First-principles data

When selenium replacing nitrogen (Se_N) in beta-Si3N4 (space group P6_3/m, No. 176) (charge -3, on the N site with 3 Si at 1.73 to 1.74 Å, atom: N with 3 Si at 1.69 to 2.00 Å, 2.9 Å from the defect) is calculated with r²SCAN, the net Bader charge on N in the ground state is -2.27 e and the change in N Bader charge relative to the perfect crystal is 0.04 e.

We ran r²SCAN on nitrogen on the gallium site (N_Ga) in wurtzite GaN (space group P6_3mc, No. 186) (charge 0, atom: N with 3 Ga at 1.84 Å, 2.7 Å from the defect) and found that its net Bader charge on N in the ground state is -1.60 e and its change in N Bader charge relative to the perfect crystal is 0.01 e.